* Lu2YO3(OH)Se (space group R-3m): G0W0 with spin-orbit coupling calculated bandgap 3.59 eV
* Sr6Mg2Sb2Te5 (space group R-3m): r2SCAN+rVV10 calculated bandgap 1.49 eV
* zinc zirconium nitride (ZnZr4N5) (space group P2/m): r2SCAN volume 13.9 Å³ per atom
* Zr3Si3TeSe2 (space group Cmm2): r2SCAN+rVV10 weighted surface energy of the Wulff shape 0.61 J/m^2, surface area fraction of the dominant form on the equilibrium crystal shape 71 %, Wulff shape flatness 5.34, elongation of the equilibrium crystal shape 1, Wulff crystal sphericity 0.61, formation energy ΔEf for a 5 nm crystallite -0.962 eV atom⁻¹